DFT (r2SCAN) run on ZrGa3 in Pm-3m finished: bare Drude plasma energy = 7.67 eV, lowest-energy plasmon = 15.15 eV, plasmonic quality factor −ε1/ε2 at 633 nm = 0.42, solar absorptivity of the opaque material = 30 %, visible light transmittance of a 10 nm film = 24 %, average interband ε₂ between 800 and 2500 nm = 34